First-principles data

Formula & Symmetry & Theory & Remark & Energy of formation [eV/atom] \\
\hline
Ba4MgTe5 & R-3m & optB88-vdW & doubtful: it includes the strain energy of another functional's geometry & -1.65 \\
HfNb2Ni6Ga3 & Immm & HSE & - & -0.46 \\
NaAuCdSiS2Se2 & P1 & PET-MAD-S 1.6 (machine-learned potential) & - & -0.69 \\
Zr6PtZn & Pm-3 & GGA-PBEsol & - & -0.36 \\
GeScSbSe & P3m1 & r2SCAN+D3(BJ) & - & -0.68 \\
CsRbAu2O4 & Amm2 & r²SCAN & - & -0.89 \\
ZnCd2Al3Bi3Te3 & Cm & GGA-PBEsol & - & -0.14 \\
Zn2Hg2Se2STe & Pm & HSE & - & -0.52 \\
NiAlP & F-43m & AM05 & - & -0.56 \\
MgScPdNi & F-43m & r2SCAN+rVV10 & - & -0.55 \\
Hf4AuZnN2 & P-6m2 & PET-MAD-S 1.6 (machine-learned potential) & - & -1.10 \\
Tl2MnSnS4 & I-42m & MACE-MPA-0 (machine-learned potential) & - & -0.44 \\